Task: estimate the DD-PBE0 on HSE06 geometries result for a nearest-neighbor Ga$_{Al}$–Ga$_{Al}$ pair in alpha-Al$_{2}$O$_{3}$ (No. 167) (charge +1, spin 1/2, about C1 symmetry, nucleus: O with 2 Al at 1.86 to 1.91 Å and 1 Ga at 2.15 Å, with the most spin).
Answer: ¹⁷O isotropic hyperfine coupling constant -55.1 MHz, A$_{dip}$(¹⁷O) (A∥ = A$_{iso}$ + 2A_dip) -110 MHz, e²qQ/h for ¹⁷O -12.3 MHz and local spin population from Voronoi analysis 0.704 electrons

Q: What does PBEsol on HSE06 geometries give for a nearest-neighbor Ti$_{Hf}$–Lu$_{Hf}$ pair in monoclinic HfO$_{2}$ (No. 14) (charge 0, spin 1/2, about C1 symmetry, nucleus: O with 3 Hf at 2.04 to 2.18 Å, 2.74 Å from the atom with the most spin)?
A: The ¹⁷O isotropic hyperfine coupling constant is -5.51 MHz, the A$_{dip}$(¹⁷O) (A∥ = A$_{iso}$ + 2A_dip) is -10.1 MHz, the e²qQ/h for ¹⁷O is -1.37 MHz and the local spin population from Voronoi analysis is 0.065 electrons.

Task: estimate the DFT-HSE06 result for a nearest-neighbor Y$_{Zr}$–Sc$_{Zr}$ pair in monoclinic ZrO$_{2}$ (charge -1, spin 1/2, about C1 symmetry, nucleus: O with 1 Sc at 2.15 Å, 1 Zr at 2.18 Å and 1 Y at 2.36 Å, with the most spin) (remark: this charge is never the stable one).
Answer: ¹⁷O isotropic hyperfine coupling constant -41.7 MHz, A$_{dip}$(¹⁷O) (A∥ = A$_{iso}$ + 2A_dip) -125 MHz, e²qQ/h for ¹⁷O -15.5 MHz, nuclear quadrupole coupling asymmetry η 0.22, local spin population from Voronoi analysis 0.860 electrons and s-orbital spin population in the atom's PAW sphere 0.011 electrons